{"formula": "WN", "sg": "Pm-3m, #221", "case": "Cr_i migration", "xc": "r2SCAN meta-GGA", "Bader charge on Cr in the most stable configuration [e]": 1.53, "magnetic moment of Cr in the lowest-energy state [μ_B]": 2.35, "defect relaxation volume in the ground state [Å3]": 7.7, "shortest Cr-N distance in the lowest-energy state [Å]": 2.02}
{"formula": "Ta2N", "sg": "P-31m, #162", "case": "Cr diffusion via vacancies, Ta-site substitutional–vacancy pair, vacancy also on the Ta site", "xc": "r2SCAN meta-GGA", "Bader charge on Cr in the most stable configuration [e]": 0.68, "magnetic moment of Cr in the lowest-energy state [μ_B]": 2.30, "defect relaxation volume in the ground state [Å3]": -7.4, "shortest Cr-N distance in the lowest-energy state [Å]": 2.07}
{"formula": "RuSi", "sg": "Pm-3m, #221", "case": "Cr_Ru", "xc": "r2SCAN meta-GGA", "net Bader charge of chromium [e]": 0.30, "local magnetic moment on Cr [μ_B]": 0, "trace of the relaxation volume tensor [Å3]": -3.2, "shortest chromium-silicon distance [Å]": 2.45, "shortest chromium-ruthenium distance [Å]": 2.95}